Within SCAN, α-MoB2 (P6/mmm) is found to have a density of states N(E) averaged over approximately EF ± 0.4 eV of 0.475 states/eV per atom.
Within DFT-HSE06, Ca at the Sr position (Ca(Sr)) (site 1 of 2) in Ru2Sr3LiO9 (P-3) (1 out of 9) is found to have a density of states N(E) averaged over approximately EF ± 0.4 eV of 0.416 states/eV per atom.